First-principles data

Q: What does r2SCAN+rVV10 give for Ca₂LuBiO₆ (No. 148)?
A: The formation energy per atom is -2.71 eV/atom.